Simulation summary

transition-state theory on r2SCAN+rVV10 predicts that the reaction Si-O + HF → Si-F + H-O of one molecule with one Si-O bond in amorphous SiOₓ with x = 1.75 (modelled as Si40O70) (at one 1.63 Å bond picked for a low product, with the attacked Si bonded to 4 O, and the leaving O to 2 Si at an angle of 139° to the bond) (remark: not checked against measurements; the glass is a bond-switching model; may be several orders of magnitude too high; no tunnelling or back reaction) has a log10 of the rate constant in s⁻¹ (once the molecule is beside the bond, 25 °C) of -7.3 and a log10 of the rate per bond in s⁻¹ (in equilibrium with the gas at 1 bar, 25 °C) of -7.4. ωB97M-V//r2SCAN+rVV10 predicts that the reaction O-HfCl3* + NH3 → O-HfCl2(NH2)* + HCl (co-reactant's ligand exchange; following O-H* + HfCl4 → O-HfCl3* + HCl; the grafted Hf is bonded to one O and one OH of the surface) on OH-terminated α-cristobalite SiO2(101), 4.9 single SiOH/nm² (1.63 nm² surface cell) (remark: r2SCAN+rVV10 missed its lab check on barriers; the saddle may be that of another motion) has an activation barrier (from the adsorbed state) of 1.91 eV, a transition-state energy (relative to the separated reactants) of 0.66 eV, a reverse barrier (from the adsorbed products) of 0.06 eV and an overall barrier (largest rise from any state to a later one, desorption included) of 2.14 eV. transition-state theory on r2SCAN+rVV10 gives the reaction MoO2Cl2 → MoOCl2* + O* at a full inhibitor layer of acetic acid (bound by AcOH → C2H3O2* + ½ H2; 7.6 per nm²), less one molecule per cell, on clean ruthenium (0001) surface (1.57 nm² periodic slab, gas held at 10 Pa) (remark: not checked against measurements; an unconfirmed saddle; the adsorbed precursor is ionized, so this holds only at about one per cell; with estimated vibrations) a log10 of the prefactor of the reaction from the adsorbed state in s⁻¹ (400 °C) of 12.3 and a log10 of the rate constant of the reaction from the adsorbed state in s⁻¹ (400 °C) of 9.8. rev-vdW-DF2 gives BHOC(CF3)(CHC(CF3)(O))/Ir(211) a shortest bond from adsorbate B to surface Ir of 2.09 Å, a shortest bond from adsorbate C to surface Ir of 2.13 Å, a shortest bond from adsorbate O to surface Ir of 2.05 Å, a B-H bond length within the adsorbate of 1.20 Å, a B-O bond length within the adsorbate of 1.37 Å and a longest O-C bond length within the adsorbate of 1.39 Å. LAK on r2SCAN geometries gives an O atom (bonded to 3 Ga; 3.60 Å from the defect) at an O vacancy (charge +2; the missing O was bonded to 3 In and 1 Ga; nearest metals Ga at 2.1 Å, In at 2.3 Å, In at 2.6 Å, In at 2.6 Å and Ga at 3.3 Å) in amorphous InGaZnO4 of low density (5.53 g/cm³) (remark: such values missed their lab check; a learned potential made the glass; includes a lasting rearrangement of the glass) a quadrupole coupling C_Q of ¹⁷O of 4.24 MHz. r2SCAN meta-GGA predicts that a Zn atom (bonded to 5 O; to 4 O without the defect; 2.34 Å from the defect) at interstitial H (charge +1; as a hydroxyl; nearest metals Zn at 2.3 Å, In at 2.5 Å, Zn at 2.7 Å, Zn at 2.7 Å and Zn at 2.8 Å) in amorphous indium zinc oxide with an atomic In:Zn ratio of 1:3 (remark: such values missed their lab check; a learned potential made the glass; includes a lasting rearrangement of the glass) has a quadrupole coupling C_Q of ⁶⁷Zn of -12.0 MHz and a field-gradient asymmetry η of 0.67. ωB97M-V//ωB97X-D3(BJ) predicts that the gas-phase protolysis RhCp(CO)2 + HCOOH → Rh(HCOO)(CO)2 + CpH has a Eckart tunneling factor at the highest transition state (100 °C) of 4.6, a Eckart tunneling factor at the highest transition state (200 °C) of 2.5, a Eckart tunneling factor at the highest transition state (300 °C) of 1.9 and a Eckart tunneling factor at the highest transition state (400 °C) of 1.6. transition-state theory with Eckart tunneling on PBE0-D3(BJ)//ωB97X-D3(BJ) gives the gas-phase reaction WCl5 + Si(OCH3)(OSiH3)3 → W(OSi(OSiH3)3)Cl4 + CH3Cl (second reactant: a molecular model of a methoxy group; surface modeled: silica) (remark: not checked against measurements; strong spin-orbit coupling is left out) a log10 of the rate constant in cm³ molecule⁻¹ s⁻¹ (100 °C, high-pressure limit) of -27.1, a log10 of the rate constant in cm³ molecule⁻¹ s⁻¹ (200 °C, high-pressure limit) of -24.7, a log10 of the rate constant in cm³ molecule⁻¹ s⁻¹ (300 °C, high-pressure limit) of -23.1 and a log10 of the rate constant in cm³ molecule⁻¹ s⁻¹ (400 °C, high-pressure limit) of -22.0. r2SCAN+rVV10//rev-vdW-DF2 predicts that an adlayer of iPr-amd on Ni-terminated δ-Ni2Si(100) (axes b < a < c) (1.57 nm² cell, iPr-amd: N,N'-diisopropylacetamidinate) (remark: not checked against measurements) has a mean formation energy per adsorbate (0.6 per nm², against CH4(g), NH3(g) and H2(g)) of 5.69 eV, a mean formation energy per adsorbate (1.3 per nm², against CH4(g), NH3(g) and H2(g)) of 5.71 eV and a mean formation energy per adsorbate (1.9 per nm², against CH4(g), NH3(g) and H2(g)) of 6.05 eV. r2SCAN+rVV10 gives the reaction C6H6N* + H2O → aniline + OH* at a full inhibitor layer of aniline (bound by aniline + OH* → C6H6N* + H2O; 2.7 per nm²) on native oxide of molybdenum, modeled as amorphous MoO3 with 4.1 OH per nm² (1.46 nm² supercell) (remark: this method missed its lab check on layers' densities and losses; one patch of a glass that a learned potential made) a reaction energy (from the separated reactants to the separated products) of 0.12 eV. ωB97M-V//ωB97X-D3(BJ) gives gaseous GeClBr3 (name: tribromochlorogermane) (remark: not checked against measurements) an adiabatic ionization energy of 10.39 eV, a vertical electron affinity of 1.13 eV, an adiabatic electron affinity of 2.23 eV and an anion vertical detachment energy of 3.48 eV. LDA on r2SCAN+rVV10 geometries predicts that a free-standing (110) film of 8 cation layers cut from polar orthorhombic (Pca21) HfO2 (polar axis c, with 3 NH3 taken up on each face per 36 Å² cell) (remark: not checked against measurements; some molecules are loosely bound and turn easily; sensitive to the arrangement of H) has a magnitude of the difference between its faces' vacuum levels of 0.01 eV. r2SCAN meta-GGA gives an O atom (bonded to 4 In; 3.06 Å from the defect) at interstitial H (charge -1; as a hydroxyl; nearest metals Ga at 2.4 Å, In at 2.8 Å, In at 3.0 Å, In at 3.1 Å and In at 3.1 Å) in a-InGaZnO (In:Ga:Zn = 10:1:1) (remark: such values missed their lab check; a learned potential made the glass; metals trap two of the electrons, and in HSE06 such forms are almost never as stable as charge +1; includes a lasting rearrangement of the glass) a quadrupole coupling C_Q of ¹⁷O of 3.42 MHz and a field-gradient asymmetry η of 0.29. r2SCAN-D4/SMD//B3LYP-D4 predicts that the breaking of the Al-O bond by HF(aq) in aluminum silicate modeled as the cluster Al(OH)2(H2O)-OSi(OH)3 (plus 3 explicit H2O, etchant conc. 1 M, route beginning with attachment of the incoming group to the metal) (remark: this method missed its lab check; includes the metal's uptake of water; the metal may hold too few waters; forms with a further bridge, which can be much lower, were left out) has a Gibbs energy of the product complex relative to the separated reactants (25 °C) of -36.5 kJ/mol. r2SCAN+rVV10 predicts that the reaction C4H7O* + H2O → butanal + OH* at a full inhibitor layer of butanal (bound by butanal → C4H7O* + ½ H2; 4.0 per nm²) on clean tungsten (110) surface (1.48 nm² supercell) has a Bader charge of the reacting H atom at the transition state of 0.47 e. r2SCAN ΔSCF predicts that a Zn atom (neighbours O at 1.89, 1.93, 2.05 and 2.19 Å; nearest metal In at 3.12 Å; 2.07 Å from the defect) at an O vacancy (charge +2; the missing O was bonded to 2 In, 1 Ga and 1 Zn; nearest metals Zn at 2.1 Å, In at 2.4 Å, Ga at 2.5 Å, In at 2.7 Å and Zn at 3.3 Å) in a-InGaZnO (In:Ga:Zn = 3:1:1) (remark: not checked against measurements; a learned potential made the glass; includes a lasting rearrangement of the glass; without the cell's charged background, about 0.2 eV higher per unit of positive charge) has a core-level Zn 2p binding-energy shift (relative to its element's mean in the defect-free film) of 0.41 eV. RPA+rSE@PBEsol//r2SCAN+rVV10 gives AlMe3 adsorbed on AlN(0001), with NH2 on three in four of the top Al atoms and NH3 on the rest (molecularly adsorbed at 1.00 per nm²) (remark: not checked against measurements; the slab has an unscreened polarization field; counts from the monomer, though the vapour can be largely dimers) an adsorption energy (negative if bound) of -1.06 eV. HSE06 + Boltzmann transport with a constant mean free path predicts that Pd2CaGe2 (I4/mmm) (r²SCAN geometry) (remark: not checked against measurements) has a transverse orbital magnetoresistance Δρ/ρ (averaged over three axes, with field times mean free path at 100 T nm) of 1.2 %, a transverse orbital magnetoresistance Δρ/ρ (averaged over three axes, with field times mean free path at 1000 T nm) of 35 %, a longitudinal orbital magnetoresistance Δρ/ρ (averaged over three axes, with field times mean free path at 100 T nm) of 0.68 % and a longitudinal orbital magnetoresistance Δρ/ρ (averaged over three axes, with field times mean free path at 1000 T nm) of 18 %. CCSD(T)//PBE0-D3(BJ) predicts that the gas-phase reaction ZnH(NEtMe) → Zn + HNEtMe (remark: not checked against measurements) has a reaction enthalpy at 298 K of 14.3 kJ/mol. PBEsol (partly with r2SCAN force constants) + T-matrix and Boltzmann transport predicts that a Hf_B center in cubic BN (charge state +1, free-carrier scattering neglected) (remark: the same calculation in r2SCAN missed its lab check on dopants that give free carriers; the defect's scattering is probably a little low; from a small supercell, whose images affect the defect strongly) has a threshold defect concentration (lowering the lattice thermal conductivity at 300 K by 10%) of 2.4e+18 cm⁻³ and a threshold defect concentration (lowering the lattice thermal conductivity at 300 K by 50%) of 3.6e+19 cm⁻³. r2SCAN+rVV10 predicts that an unsupported 6-cation-layer ZrO2 (100) slab cleaved from the antipolar Pbca phase (hkl for a 10.1 × 5.3 × 5.1 Å cell, ε_biax = +3%, bare) (remark: not checked against measurements; it may have no barrier to the lower form; only metastable) has an effective coordination number in cation layer 1 (counted from the surface, mean of both faces) of 5.1, an effective coordination number in cation layer 2 (counted from the surface, mean of both faces) of 6.7 and an effective coordination number in cation layer 3 (counted from the surface, mean of both faces) of 6.8. PBEsol ΔSCF on r2SCAN+rVV10 geometries gives a surface F atom (bonded to Al of the adsorbate; 1.2 Å below the adsorbate-free surface's top heavy atom) beside reacted AlMe2(OiPr) (turned into C5H13AlFO (with F from the slab, on Si)) on F/Si(100)-(2×1) (1 ML, one F per dimer atom) (coverage = 0.85/nm2) (remark: its lab check passed, but had no case like this; other products may be lower) a core-level F 1s binding energy (from the vacuum level of the adsorbate-free surface, calibrated to one measured line) of 690.42 eV. RPBE on rescaled rev-vdW-DF2 geometries predicts that one B dopant at a first-layer Al lattice site of the Al(111) slab (B does not stay on-site when relaxed) (remark: the same calculation in rev-vdW-DF2 missed its lab check on pure metals) has a substitution energy (B taken from gaseous BH3 minus 3/2 H2, Al returned to solid Al) of 0.80 eV and a segregation energy (from the like site 4.7 Å deep, negative if this site is favored) of -0.18 eV. HISS gives a trivalent germanium defect bonded to three oxygen atoms near the boundary between nitrided GeO2 and (001) germanium (5.1 Å into the amorphous GeO2 from interface 1, total charge 0, reaction: Ge• + H2 → Ge-H + H) (remark: one path at one site in one model; a doubtful saddle; no saddle lies above both ends; not checked against measurements) a forward barrier of 0.82 eV. RPBE//rev-vdW-DF2 gives OH adlayer on the Co/Si-terminated CoSi(100) surface (surface cell area 1.17 nm²) (remark: not checked against measurements; the surface itself rearranges; at best metastable in rev-vdW-DF2; lies above a mixture of thinner and denser layers in rev-vdW-DF2) a mean formation energy per adsorbate (10.2 per nm², against H2O(g) and H2(g)) of -0.13 eV. transition-state theory on optB88-vdW//r2SCAN+rVV10 (no better than guessing on published processes) gives the initial uptake of HfCl4 after the inhibitor 1,2,4-triazole (100 Pa; a full layer wherever it stays) on clean Cu(111) vs. amorphous SiO2 with 4.1 OH/nm² (precursor pressure of 10 Pa) (remark: r2SCAN+rVV10 missed its lab check on sticking probabilities; first steps on ideal surfaces, not a film's selectivity; one patch of a glass that a learned potential made; the slab has a lower form; this approach missed its lab check on selectivity; uptake on Cu(111) is rough) a log10 of the uptake rate on Cu(111) over that on SiO2 (150 °C) of 0.0 and a log10 of the uptake rate on Cu(111) over that on SiO2 (250 °C) of -0.1. rev-vdW-DF2 predicts that PH3 adsorbed at the bare (110) facet of NiAl (molecularly adsorbed at 1.08 per nm²) has a shortest bond from adsorbate P to surface Ni of 2.18 Å. ωB97X-D3(BJ) gives gaseous SiMe3(acac)⁻ (doublet, anion of: (acetylacetonato)trimethylsilane) a shortest Si-C distance (center to ligand) of 1.913 Å, a longest Si-C distance (center to ligand) of 1.961 Å, a shortest Si-O distance (center to ligand) of 1.731 Å, a longest Si-O distance (center to ligand) of 1.898 Å, a smallest C-Si-C angle of 94 degrees and a largest C-Si-C angle of 120 degrees. RPBE//rev-vdW-DF2 predicts that CH3C on Si-terminated CoSi2(111) (remark: the same calculation in rev-vdW-DF2 missed its lab check) has a formation energy (against CH4(g) and H2(g)) of 2.95 eV. BEEF-vdW on rev-vdW-DF2 geometries predicts that an ordered monolayer of the phosphonic acid C4H11O3P (R-PO(OH)2 → RPO3* + H2, R = butyl) on bare Co(0001) (remark: not checked against measurements; a small difference, which magnifies errors) has a reaction energy per added molecule (on going from 3.17 to 3.81 per nm², negative if favourable) of 1.3 eV and a reaction energy per added molecule (on going from 3.81 to 4.76 per nm², negative if favourable) of -3.2 eV. HSE06 hybrid DFT predicts that a F_i center in c-BAs (q = -1) has an on-site force constant of F (in any direction) of 9.3 eV/Å². r2SCAN meta-GGA predicts that vacancy-mediated N diffusion on the C sublattice in 4H-SiC (P63mc) (path: the lowest for long-range travel within one plane, charge +2) (remark: a rival form or path lies close; the pair may not be bound; not checked against measurements) has a migration volume (positive if pressure raises the barrier) of 3.8 Å³.